When a Cl atom (bonded to In, and to Hf of the surface) of intact adsorbed InCl3 on amorphous HfO2 with 6.7 OH groups/nm² (at a coverage of 0.84/nm²) is calculated with HSE06 ΔSCF on r2SCAN+rVV10 geometries (remark: not checked against measurements; one small patch, and a learned potential made the glass), the Cl 2p3/2 core-level shift (CLS) from the line of Cl bound to In in gas-phase InCl3 is -2.63 eV.

When NiCp(NO) adsorbed on Al/Ni-terminated NiAl(110) precovered with 10.7 H per nm² (periodic surface cell of 0.94 square nanometres) is calculated with rev-vdW-DF2 (remark: the layer rearranges into a higher form than its reference, and a lower one may exist), the maximum C-C bond length within the adsorbate is 1.44 Å, the internal Ni-N bond length of the adsorbate is 1.83 Å and the internal N-O bond length of the adsorbate is 1.41 Å.